Crystal & Symmetry & Method & Result \\
\hline
BrCe2LaO4 & P2/m, No. 10 & r2SCAN+U & effective mass of holes along c* 13 m_e; hole effective mass along [010] 26 m_e; a-axis hole effective mass 34 m_e \\
H4SeTm2 & R-3m, No. 166 & DFT-r2SCAN & m* of holes parallel to the (001) plane 0.10 m_e; hole effective mass along the c axis 1.4 m_e \\
Br4HgK2 & Pbam, No. 55 & r2SCAN+rVV10 & hole effective mass along [010] 0.87 m_e; a-axis hole effective mass 2.6 m_e; hole effective mass along the c axis 2.7 m_e \\
O24P6Sb5 & P1, No. 1 & DFT-r2SCAN & mh* (4° from c*) 15 m_e; hole mass along an axis tilted 5° from [110] 40 m_e; hole mass along an axis tilted 8° from [1−10] 48 m_e \\
CrLiMn3O8 & R3m, No. 160 & r2SCAN+U & m* of holes parallel to the (001) plane 3.6 m_e; hole effective mass along the c axis 2.5 m_e \\
CoIrO6Sr2 & P-1, No. 2 & r2SCAN+U & mh* along [1−10] 2.0 m_e; hole mass along an axis tilted 16° from [111] 3.4 m_e; hole mass along an axis tilted 16° from [11−1] 6.5 m_e \\
Ge4In2Ir4Sr & I-42m, No. 121 & DFT-r2SCAN & m* of holes parallel to the (001) plane 0.43 m_e; hole effective mass along the c axis 0.21 m_e \\
CrSe3Y & Pnma, No. 62 & DFT-r2SCAN & hole effective mass along [010] 0.35 m_e; a-axis hole effective mass 0.40 m_e; hole effective mass along the c axis 1.5 m_e \\
AgAuS & P2_1/m, No. 11 & r2SCAN+rVV10 & effective mass of holes along c* 0.13 m_e; a-axis hole effective mass 0.81 m_e; hole effective mass along [010] 1.2 m_e \\
AgInGeO4 & I-4 & DFT-r2SCAN & m* of holes parallel to the (001) plane 3.8 m_e; hole effective mass along the c axis 10 m_e \\
GaPSe4 & P-42c, No. 112 & r2SCAN+rVV10 & m* of holes parallel to the (001) plane 1.1 m_e; hole effective mass along the c axis 1.2 m_e \\
Na4HfTe4 & I-42m & r2SCAN+rVV10 & m* of holes parallel to the (001) plane 3.0 m_e; hole effective mass along the c axis 5.7 m_e \\
Mg3Cd2O4(OH)2 & P-3m1 & r2SCAN+rVV10 & m* of holes parallel to the (001) plane 2.4 m_e \\
MgMn4O8 & Pm & r2SCAN+U & m* of holes at 4° from the a-axis 3.6 m_e; hole effective mass along [010] 4.8 m_e; mh* (4° from c*) 20 m_e \\
AgCrS4Zr & Imma, No. 74 & DFT-r2SCAN & a-axis hole effective mass 0.91 m_e; hole effective mass along the c axis 1.0 m_e; hole effective mass along [010] 1.1 m_e \\
K2MoO6Pa & I4/mmm, No. 139 & DFT-r2SCAN & m* of holes parallel to the (001) plane 2.8 m_e \\
NiO9P2Sb & Pnma, No. 62 & r2SCAN+U & hole effective mass along [010] 4.3 m_e; a-axis hole effective mass 12 m_e; hole effective mass along the c axis 40 m_e \\
InO4V & I4_1/amd, No. 141 & DFT-r2SCAN & m* of holes parallel to the (001) plane 3.5 m_e; hole effective mass along the c axis 5.0 m_e \\
Fr2O7SrTa2 & I4/mmm, No. 139 & DFT-r2SCAN & m* of holes parallel to the (001) plane 2.1 m_e \\
BiCuGe2O6 & C2/c, No. 15 & DFT-r2SCAN & m* of holes at 8° from the c-axis 9.6 m_e; hole effective mass along [010] 28 m_e; hole effective mass mh* at 8° from the (100) normal 29 m_e \\
Pb3Y2Sn3S12 & Pmc21 & DFT-r2SCAN & hole effective mass along the c axis 0.77 m_e; a-axis hole effective mass 1.0 m_e; hole effective mass along [010] 18 m_e \\
ZrI4 & C2/c & r2SCAN+rVV10 & hole effective mass along [010] 1.6 m_e; a-axis hole effective mass 1.6 m_e; effective mass of holes along c* 7.6 m_e \\
ClO2SbV & P2_1/m, No. 11 & r2SCAN+U & hole effective mass along [010] 1.0 m_e; m* of holes at 15° from the c-axis 22 m_e; hole effective mass mh* at 15° from the (100) normal 36 m_e \\
K2O12PtTe3 & R-3m, No. 166 & DFT-r2SCAN & m* of holes parallel to the (001) plane 4.6 m_e; hole effective mass along the c axis 1.8 m_e \\